Relaxed structures from a DFT study of these cases:
- triethylaluminium adsorbed on a full inhibitor layer of butanethiol (bound by BuSH → C4H9S* + ½ H2; 5.7 per nm²) on bare Ru(0001)
- the reaction [C4H9S]* + AlEt3 → Et* + [C4H9S]AlEt2 (AlEt3 = triethylaluminium) at a full inhibitor layer of butanethiol (bound by BuSH → C4H9S* + ½ H2; 5.7 per nm²) on bare Ru(0001)
- the reaction AlEt3 → AlEt2* + Et* (AlEt3 = triethylaluminium) at a full inhibitor layer of butanethiol (bound by BuSH → C4H9S* + ½ H2; 5.7 per nm²) on bare Ru(0001)
- triethylaluminium adsorbed on a full inhibitor layer of butanethiol (bound by BuSH → C4H9S* + ½ H2; 5.7 per nm²), less one molecule per cell, on bare Ru(0001)
- the reaction AlEt3 → AlEt2* + Et* (AlEt3 = triethylaluminium) at a full inhibitor layer of butanethiol (bound by BuSH → C4H9S* + ½ H2; 5.7 per nm²), less one molecule per cell, on bare Ru(0001)
- the reaction [C4H9S]* + AlEt3 → Et* + [C4H9S]AlEt2 (AlEt3 = triethylaluminium) at a full inhibitor layer of butanethiol (bound by BuSH → C4H9S* + ½ H2; 5.7 per nm²), less one molecule per cell, on bare Ru(0001)

They can include metastable forms and reference structures, such as a clean host or a free molecule. Learned potentials proposed many of the starting structures, and made any amorphous part.

A slab (C32H72Ru100S8), relaxed in r2SCAN+rVV10 with the first 50 atoms held:
212
Lattice="13.485 0 0 -6.7425 11.6784 0 0 0 27.5" pbc="T T F"
Ru 0 1.557 6
Ru 2.697 1.557 6
Ru 5.394 1.557 6
Ru 8.091 1.557 6
Ru 10.788 1.557 6
Ru -1.349 3.893 6
Ru 1.348 3.893 6
Ru 4.045 3.893 6
Ru 6.742 3.893 6
Ru 9.439 3.893 6
Ru -2.697 6.229 6
Ru 0 6.229 6
Ru 2.697 6.229 6
Ru 5.394 6.229 6
Ru 8.091 6.229 6
Ru -4.046 8.564 6
Ru -1.349 8.564 6
Ru 1.348 8.564 6
Ru 4.045 8.564 6
Ru 6.742 8.564 6
Ru -5.394 10.9 6
Ru -2.697 10.9 6
Ru 0 10.9 6
Ru 2.697 10.9 6
Ru 5.394 10.9 6
Ru 1.348 0.779 8.126
Ru 4.045 0.779 8.126
Ru 6.742 0.779 8.126
Ru 9.439 0.779 8.126
Ru 12.136 0.779 8.126
Ru 0 3.114 8.126
Ru 2.697 3.114 8.126
Ru 5.394 3.114 8.126
Ru 8.091 3.114 8.126
Ru 10.788 3.114 8.126
Ru -1.349 5.45 8.126
Ru 1.348 5.45 8.126
Ru 4.045 5.45 8.126
Ru 6.742 5.45 8.126
Ru 9.439 5.45 8.126
Ru -2.697 7.786 8.126
Ru 0 7.786 8.126
Ru 2.697 7.786 8.126
Ru 5.394 7.786 8.126
Ru 8.091 7.786 8.126
Ru -4.046 10.121 8.126
Ru -1.349 10.121 8.126
Ru 1.348 10.121 8.126
Ru 4.045 10.121 8.126
Ru 6.742 10.121 8.126
Ru 8.1 1.547 10.229
Ru 5.389 1.559 10.24
Ru 10.792 1.557 10.231
Ru 6.727 3.898 10.246
Ru 9.456 3.89 10.25
Ru -2.698 6.239 10.232
Ru -0.002 6.223 10.236
Ru 5.393 6.235 10.238
Ru 8.086 6.231 10.241
Ru -4.046 8.572 10.232
Ru 1.354 8.555 10.249
Ru 4.05 8.565 10.233
Ru 0.009 10.895 10.229
Ru 2.707 10.904 10.244
Ru 0.014 1.551 10.263
Ru 2.688 1.561 10.275
Ru -1.355 3.885 10.253
Ru 1.36 3.886 10.267
Ru 4.039 3.895 10.257
Ru 2.695 6.227 10.263
Ru -1.356 8.556 10.257
Ru 6.745 8.564 10.251
Ru -5.389 10.913 10.259
Ru -2.7 10.907 10.261
Ru 5.398 10.903 10.261
Ru 1.339 0.774 12.316
Ru 4.02 0.763 12.332
Ru 6.761 0.777 12.27
Ru 9.43 0.76 12.31
Ru -0.002 3.122 12.335
Ru 5.41 3.079 12.325
Ru 8.073 3.122 12.286
Ru 10.794 3.117 12.324
Ru -1.335 5.441 12.284
Ru 4.046 5.422 12.329
Ru 6.785 5.441 12.305
Ru 1.315 5.488 12.326
Ru 9.442 5.452 12.302
Ru -2.688 7.764 12.326
Ru 0.004 7.821 12.322
Ru 2.705 7.767 12.328
Ru 5.433 7.759 12.325
Ru 8.071 7.794 12.323
Ru -1.348 10.116 12.299
Ru 1.341 10.123 12.315
Ru 4.055 10.119 12.322
Ru -4.056 10.159 12.34
Ru 6.758 10.161 12.289
Ru 12.178 0.75 12.352
Ru 2.701 3.132 12.372
S 10.763 1.488 14.027
S 4.086 8.54 14.004
S -4.087 8.596 14.018
S 5.565 1.492 14.085
S -0.129 4.691 14.136
S 8.142 4.662 14.088
S 0.06 9.337 14.101
S 3.651 4.205 14.288
H -1.665 6.173 15.25
H 7.446 2.128 15.37
H -2.146 4.482 15.416
H 2.351 5.92 15.436
C -1.304 5.174 15.512
H 6.959 6.223 15.462
H 1.371 7.956 15.518
H 7.075 0.405 15.564
C 6.648 1.411 15.586
C 7.279 5.192 15.633
H 6.385 4.564 15.688
C 2.689 4.916 15.701
C 0.5 8.581 15.728
H 3.944 11.518 15.723
C 10.474 0.912 15.758
H 1.81 4.281 15.812
C 4.053 8.525 15.838
C -4.388 8.841 15.82
H 9.406 1.052 15.943
H -5.205 9.564 15.872
H -0.334 7.926 15.99
H 3.764 7.51 16.122
H 3.248 9.21 16.112
H -2.808 10.262 16.126
H 8.745 7.877 16.202
H 6.155 8.259 16.166
H 5.642 9.937 16.167
H -2.347 8.592 16.417
H 12.38 1.568 16.502
C 5.354 8.93 16.494
H 1.522 10.323 16.466
C -3.156 9.317 16.561
H 9.04 5.718 16.743
C 11.321 1.641 16.779
H 11.066 2.706 16.767
C 8.175 5.052 16.846
H 4.438 5.499 16.827
C 0.764 9.608 16.811
C 5.95 1.705 16.895
H 5.519 2.71 16.865
H 8.582 4.034 16.887
C -0.66 5.139 16.882
H 0.219 5.792 16.891
H 5.112 1.012 17.037
C 3.54 4.881 16.96
H -0.146 10.19 16.991
H 3.895 3.857 17.114
H -0.297 4.127 17.101
H -2.034 6.57 17.719
H 7.753 2.296 17.905
H 2.148 8.385 17.898
H 7.381 0.595 18.049
H -2.49 4.903 17.991
C -1.63 5.582 17.975
C 5.206 8.884 18.013
C 6.928 1.591 18.063
C 7.421 5.361 18.135
H 2.415 6.352 18.06
H 6.997 6.371 18.069
C 1.228 8.94 18.103
C -3.45 9.481 18.05
H 11.403 0.026 18.194
C 11.099 1.079 18.18
H 6.567 4.681 18.218
C 2.781 5.33 18.204
H -4.232 10.236 18.178
H 1.889 4.707 18.323
H 4.951 7.861 18.315
H 4.351 9.503 18.31
H 10.025 1.091 18.404
H 0.489 8.189 18.401
H -3.867 8.543 18.436
H 7.307 8.708 18.499
H 6.72 10.367 18.463
H -1.784 10.789 18.508
C 6.455 9.344 18.746
H -1.465 9.082 18.816
C -2.229 9.86 18.872
H -0.563 1.881 19.041
H 2.223 10.659 18.973
C 1.475 9.911 19.249
C 11.851 1.851 19.254
H 11.496 2.882 19.305
H 9.121 5.966 19.338
C 6.292 1.849 19.421
C 8.296 5.25 19.376
C -0.982 5.632 19.353
H 4.534 5.858 19.375
H -0.151 6.342 19.37
H 5.89 2.863 19.48
H 8.732 4.249 19.458
C 3.626 5.256 19.468
H 0.562 10.442 19.526
H 5.468 1.156 19.609
H -0.579 4.657 19.634
H 3.936 4.227 19.668
H 6.321 9.319 19.83
H -2.483 10.003 19.925
H -1.697 5.934 20.122
H 1.84 9.388 20.135
H 11.716 1.403 20.241
H 7.018 1.732 20.229
H 7.727 5.441 20.288
H 3.076 5.613 20.342

A slab (AlC38H87Ru100S8), relaxed in r2SCAN+rVV10 with the first 50 atoms held:
234
Lattice="13.485 0 0 -6.7425 11.6784 0 0 0 30" pbc="T T F"
Ru 0 1.557 6
Ru 2.697 1.557 6
Ru 5.394 1.557 6
Ru 8.091 1.557 6
Ru 10.788 1.557 6
Ru -1.349 3.893 6
Ru 1.348 3.893 6
Ru 4.045 3.893 6
Ru 6.742 3.893 6
Ru 9.439 3.893 6
Ru -2.697 6.229 6
Ru 0 6.229 6
Ru 2.697 6.229 6
Ru 5.394 6.229 6
Ru 8.091 6.229 6
Ru -4.046 8.564 6
Ru -1.349 8.564 6
Ru 1.348 8.564 6
Ru 4.045 8.564 6
Ru 6.742 8.564 6
Ru -5.394 10.9 6
Ru -2.697 10.9 6
Ru 0 10.9 6
Ru 2.697 10.9 6
Ru 5.394 10.9 6
Ru 1.348 0.779 8.126
Ru 4.045 0.779 8.126
Ru 6.742 0.779 8.126
Ru 9.439 0.779 8.126
Ru 12.136 0.779 8.126
Ru 0 3.114 8.126
Ru 2.697 3.114 8.126
Ru 5.394 3.114 8.126
Ru 8.091 3.114 8.126
Ru 10.788 3.114 8.126
Ru -1.349 5.45 8.126
Ru 1.348 5.45 8.126
Ru 4.045 5.45 8.126
Ru 6.742 5.45 8.126
Ru 9.439 5.45 8.126
Ru -2.697 7.786 8.126
Ru 0 7.786 8.126
Ru 2.697 7.786 8.126
Ru 5.394 7.786 8.126
Ru 8.091 7.786 8.126
Ru -4.046 10.121 8.126
Ru -1.349 10.121 8.126
Ru 1.348 10.121 8.126
Ru 4.045 10.121 8.126
Ru 6.742 10.121 8.126
Ru 5.399 1.548 10.246
Ru 10.783 1.55 10.247
Ru 2.693 1.557 10.246
Ru -1.359 3.892 10.24
Ru 9.444 3.874 10.244
Ru 0.001 6.225 10.223
Ru 5.394 6.224 10.241
Ru -4.045 8.563 10.237
Ru -1.346 8.551 10.243
Ru 1.345 8.56 10.246
Ru 4.052 8.565 10.236
Ru 6.749 8.554 10.247
Ru -5.383 10.906 10.248
Ru 5.385 10.909 10.248
Ru 8.111 1.54 10.268
Ru -0.007 1.557 10.264
Ru 1.348 3.898 10.255
Ru 4.051 3.89 10.258
Ru 6.741 3.885 10.264
Ru -2.69 6.228 10.25
Ru 2.696 6.22 10.25
Ru 8.081 6.234 10.251
Ru -2.705 10.901 10.261
Ru 0.012 10.911 10.252
Ru 2.702 10.911 10.272
Ru 12.225 0.737 12.329
Ru 1.335 0.784 12.316
Ru 4.044 0.784 12.309
Ru 6.736 0.786 12.329
Ru 0.029 3.13 12.304
Ru 2.682 3.108 12.273
Ru 5.382 3.119 12.318
Ru 8.092 3.129 12.313
Ru 10.823 3.121 12.317
Ru 4.03 5.404 12.341
Ru 6.757 5.432 12.319
Ru 9.443 5.442 12.287
Ru -1.331 5.484 12.305
Ru 1.386 5.451 12.328
Ru -2.699 7.774 12.308
Ru 0.004 7.791 12.316
Ru 2.709 7.787 12.294
Ru 5.428 7.758 12.308
Ru 8.078 7.783 12.328
Ru -4.044 10.138 12.329
Ru -1.343 10.118 12.294
Ru 1.314 10.109 12.323
Ru 4.051 10.131 12.316
Ru 6.744 10.116 12.251
Ru 9.489 0.778 12.401
S 4.075 8.511 13.988
S -4.008 8.562 14.028
S 5.342 1.337 14.132
S -1.46 4.049 14.083
S 7.95 4.593 14.128
S 0.078 9.232 14.138
C -0.103 0.536 14.19
H 1.027 0.718 14.254
S 2.652 5.394 14.308
H -0.472 1.453 14.658
H 6.844 10.069 14.685
S 9.934 1.1 14.812
H 2.895 3.01 14.841
H 5.308 10.708 15.069
C 6.381 10.994 15.072
C 2.429 3.869 15.34
H 10.351 5.185 15.321
H -2.269 11.091 15.278
H 7.648 1.236 15.37
H 1.35 3.694 15.379
H 5.99 4.674 15.491
H 6.196 7.624 15.531
C 5.062 0.263 15.627
C -2.313 4.542 15.643
H 1.186 7.678 15.578
C 6.997 4.308 15.693
C 0.896 8.721 15.732
H 6.941 3.226 15.824
C 4.133 8.183 15.798
C -3.544 8.362 15.798
H 1.796 9.334 15.779
C 8.502 0.859 15.936
H -2.517 8.731 15.861
H -0.691 11.587 15.915
H 10.745 3.614 16.036
H -3.538 7.281 15.965
H 3.237 7.6 15.996
H 6.786 11.082 16.097
H 1.605 11.466 16.087
H 5.189 6.389 16.248
H -0.59 2.685 16.312
H -1.075 6.182 16.26
C 5.389 7.464 16.258
H 4.021 9.162 16.261
Al 11.472 0.545 16.421
H 3.386 1.312 16.426
H 7.982 8.786 16.549
C -1.393 5.206 16.642
H -4.413 10.156 16.593
C 4.393 1.027 16.743
C 3.01 4.05 16.734
H 4.097 4.177 16.667
H -0.486 4.607 16.748
H 7.709 6.072 16.683
H 1.232 1.124 16.797
C -4.471 9.074 16.762
H 4.932 1.966 16.914
C 7.645 4.996 16.876
H 8.678 4.652 16.987
H -0.795 8.217 16.975
C 0.053 8.91 16.979
H -0.374 9.917 16.995
C -0.774 1.922 17.068
H 8.564 2.658 17.12
C 8.66 1.582 17.269
H 2.854 3.111 17.271
H 2.848 6.131 17.295
H 1.338 5.259 17.362
C 0.567 1.429 17.612
C 2.407 5.171 17.576
C 5.836 7.925 17.643
H 6.086 8.988 17.579
H 9.664 1.441 17.687
H 4.567 10.042 17.797
H 3.061 10.884 17.829
H -1.322 2.431 17.875
H 6.772 7.428 17.899
C 4.143 11.036 17.894
H -3.118 11.081 17.914
C 4.326 0.227 18.041
H 6.655 1.407 17.988
C -2.055 5.34 18.015
H -2.776 6.164 17.998
H 5.867 5.14 18.079
H 1.09 2.213 18.168
H 10.847 4.433 18.219
C 6.873 4.72 18.165
C -4.119 8.73 18.21
C 0.876 8.695 18.249
H 1.776 9.318 18.204
H -1.446 11.439 18.229
H 0.467 0.573 18.285
C 7.651 1.083 18.297
H 6.73 3.638 18.259
H 1.233 7.66 18.278
H 0.894 11.666 18.263
H -4.277 7.656 18.358
H -3.046 8.896 18.365
H 3.859 8.142 18.542
C 4.833 7.702 18.767
H -0.379 6.379 18.918
H 4.675 6.64 18.949
H 2.93 1.484 19.135
C 2.611 4.919 19.064
C -1.045 5.543 19.135
C 3.932 1.066 19.249
H 7.506 9.312 19.179
H -4.761 10.583 19.153
H -0.419 4.655 19.253
H 3.664 4.726 19.291
C -4.909 9.506 19.258
C 4.514 11.55 19.295
H 11.018 0.929 19.442
H 4.623 1.903 19.385
H 2.05 4.039 19.389
C 7.558 5.25 19.418
H 7.625 6.34 19.414
H 8.577 4.862 19.499
C 0.098 9.022 19.518
H 5.585 11.447 19.479
H -0.838 8.461 19.567
H -0.154 10.084 19.562
C 7.925 1.532 19.724
H 2.287 5.766 19.674
H 5.187 8.149 19.7
H 7.996 2.618 19.798
H 8.862 1.112 20.092
H -1.533 5.742 20.092
H 4 10.991 20.083
H 3.941 0.471 20.165
H 7.016 4.96 20.32
H -4.595 9.227 20.266
H 7.128 1.206 20.396
H 0.676 8.781 20.413

A slab (C30H68Ru100S7), relaxed in r2SCAN+rVV10 with the first 50 atoms held:
205
Lattice="13.485 0 0 -6.7425 11.6784 0 0 0 30" pbc="T T F"
Ru 0 1.557 6
Ru 2.697 1.557 6
Ru 5.394 1.557 6
Ru 8.091 1.557 6
Ru 10.788 1.557 6
Ru -1.349 3.893 6
Ru 1.348 3.893 6
Ru 4.045 3.893 6
Ru 6.742 3.893 6
Ru 9.439 3.893 6
Ru -2.697 6.229 6
Ru 0 6.229 6
Ru 2.697 6.229 6
Ru 5.394 6.229 6
Ru 8.091 6.229 6
Ru -4.046 8.564 6
Ru -1.349 8.564 6
Ru 1.348 8.564 6
Ru 4.045 8.564 6
Ru 6.742 8.564 6
Ru -5.394 10.9 6
Ru -2.697 10.9 6
Ru 0 10.9 6
Ru 2.697 10.9 6
Ru 5.394 10.9 6
Ru 1.348 0.779 8.126
Ru 4.045 0.779 8.126
Ru 6.742 0.779 8.126
Ru 9.439 0.779 8.126
Ru 12.136 0.779 8.126
Ru 0 3.114 8.126
Ru 2.697 3.114 8.126
Ru 5.394 3.114 8.126
Ru 8.091 3.114 8.126
Ru 10.788 3.114 8.126
Ru -1.349 5.45 8.126
Ru 1.348 5.45 8.126
Ru 4.045 5.45 8.126
Ru 6.742 5.45 8.126
Ru 9.439 5.45 8.126
Ru -2.697 7.786 8.126
Ru 0 7.786 8.126
Ru 2.697 7.786 8.126
Ru 5.394 7.786 8.126
Ru 8.091 7.786 8.126
Ru -4.046 10.121 8.126
Ru -1.349 10.121 8.126
Ru 1.348 10.121 8.126
Ru 4.045 10.121 8.126
Ru 6.742 10.121 8.126
Ru 8.106 1.543 10.237
Ru 2.692 1.555 10.232
Ru 5.396 1.552 10.24
Ru -1.355 3.891 10.23
Ru 9.44 3.878 10.245
Ru -0.004 6.218 10.232
Ru 5.395 6.222 10.245
Ru -4.046 8.561 10.237
Ru -1.343 8.55 10.237
Ru 4.049 8.567 10.239
Ru 0.008 10.907 10.249
Ru 2.702 10.911 10.241
Ru 10.78 1.547 10.255
Ru 0.015 1.551 10.261
Ru 1.352 3.894 10.256
Ru 4.051 3.892 10.264
Ru 6.737 3.888 10.263
Ru -2.688 6.224 10.259
Ru 2.699 6.225 10.261
Ru 8.078 6.233 10.255
Ru 1.352 8.555 10.253
Ru 6.74 8.56 10.255
Ru -5.383 10.915 10.273
Ru -2.706 10.904 10.269
Ru 5.389 10.895 10.255
Ru 4.004 0.762 12.328
Ru 6.764 0.788 12.322
Ru 9.427 0.773 12.302
Ru 12.16 0.76 12.314
Ru 0.02 3.123 12.304
Ru 2.669 3.097 12.275
Ru 5.381 3.114 12.33
Ru 8.115 3.127 12.326
Ru 10.78 3.084 12.308
Ru 4.025 5.405 12.346
Ru 6.745 5.434 12.335
Ru 9.443 5.441 12.292
Ru -1.344 5.477 12.329
Ru 1.385 5.456 12.328
Ru -2.701 7.778 12.296
Ru 0.003 7.778 12.315
Ru 2.713 7.796 12.316
Ru 5.432 7.768 12.32
Ru 8.082 7.783 12.323
Ru -4.038 10.132 12.33
Ru -1.338 10.122 12.296
Ru 1.316 10.125 12.322
Ru 6.744 10.12 12.274
Ru 4.032 10.167 12.329
Ru 1.287 0.772 12.379
S -1.423 3.903 14.022
S 4.127 8.61 14.008
S 5.381 1.421 14.051
S 7.959 4.598 14.147
S -4.004 8.478 14.054
S 0.066 9.235 14.113
C 0.15 0.627 14.233
H 12.498 0.786 14.242
S 2.659 5.448 14.307
H 6.83 10.136 14.627
H 0.49 1.536 14.743
H 2.881 3.062 14.866
C -6.331 11.081 15.098
H 1.318 3.76 15.329
C 2.397 3.93 15.335
H -5.264 10.973 15.294
H 6.062 4.141 15.524
H 6.493 8.046 15.54
H 1.602 8.117 15.529
H -1.34 11.239 15.513
H 10.398 4.411 15.602
C 5.616 0.615 15.703
H 7.337 2.925 15.749
C -2.154 3.852 15.714
C 7.13 3.996 15.7
H -2.47 7.638 15.677
C -3.54 7.851 15.736
C 1 9.013 15.7
H 9.403 6.904 15.83
C 4.479 8.729 15.823
H 1.659 9.882 15.767
H 6.681 0.717 15.934
H 11.088 2.803 15.901
H 4.653 9.792 16.008
H 6.621 11.14 16.059
H 5.4 6.822 16.154
C 5.666 7.883 16.241
H 3.56 8.428 16.327
H -0.864 5.406 16.424
H 3.684 1.068 16.503
H 4.01 4.214 16.729
H -3.292 9.74 16.724
C 4.737 1.214 16.775
H 4.903 2.294 16.817
C 2.917 4.13 16.75
C -1.256 4.444 16.778
H 7.482 5.797 16.811
C -3.876 8.82 16.85
H -4.928 9.112 16.78
H -0.39 3.792 16.938
C 7.622 4.719 16.936
H -0.46 7.958 16.877
C 0.12 8.887 16.928
H -0.603 9.709 16.956
H 8.697 4.552 17.055
H 2.812 6.246 17.135
H 2.693 3.216 17.314
H 1.279 5.425 17.303
C 2.35 5.327 17.509
C 6.105 8.215 17.668
H 6.336 9.285 17.726
H -2.814 5.366 17.922
H 7.044 7.693 17.879
H 5.828 4.452 18.096
C -2.004 4.649 18.091
H -1.915 11.216 18.119
C 5.011 0.617 18.151
C 6.9 4.244 18.195
H 1.606 8.026 18.229
C -3.604 8.208 18.221
C 0.96 8.911 18.206
H 1.632 9.778 18.168
H 6.992 3.153 18.271
H -4.171 7.273 18.31
H -2.548 7.927 18.29
H 6.074 0.737 18.391
H 11.003 3.709 18.391
H 4.144 8.394 18.603
H 4.849 6.782 18.689
C 5.081 7.848 18.733
H -0.568 6.053 18.899
H 3.095 1.119 19.035
C 2.578 5.189 19.008
C 4.16 1.254 19.241
H 3.638 5.045 19.235
C -1.101 5.15 19.208
H 4.35 2.329 19.301
H -5.032 9.401 19.332
H -3.399 10.066 19.325
H 2.046 4.32 19.403
H 7.33 5.979 19.426
C -3.972 9.137 19.37
H -0.347 4.404 19.468
C 7.439 4.892 19.463
C 0.122 8.981 19.476
H -0.487 9.888 19.492
H 8.502 4.67 19.592
H 2.239 6.068 19.561
H -0.557 8.129 19.556
H 5.452 8.067 19.737
H -1.667 5.386 20.111
H 4.368 0.82 20.221
H -3.775 8.673 20.339
H 6.912 4.536 20.351
H 0.752 8.985 20.368

A molecule (AlC8H19S), relaxed in r2SCAN+rVV10:
29
AlC8H19S
C -1.203 1.989 3.597
C -1.688 1.723 2.179
C -0.54 1.646 1.178
C -1.026 1.336 -0.228
S 0.351 1.21 -1.438
H -0.53 1.198 3.934
H -0.657 2.933 3.654
H -2.034 2.042 4.302
H -2.387 2.508 1.87
H -2.253 0.784 2.152
H 0.016 2.589 1.17
H 0.173 0.876 1.491
H -1.676 2.133 -0.593
H -1.608 0.413 -0.24
Al 0.633 -0.947 -1.645
C -0.458 -2.185 0.852
C -0.519 -2.216 -0.684
H -0.808 -1.231 1.251
H -1.077 -2.967 1.3
H 0.559 -2.33 1.224
H -0.249 -3.218 -1.038
H -1.557 -2.071 -1.008
C 2.873 -0.343 -3.49
C 2.066 -1.484 -2.861
H 2.234 0.325 -4.073
H 3.355 0.272 -2.728
H 3.657 -0.709 -4.158
H 2.734 -2.168 -2.321
H 1.622 -2.11 -3.647
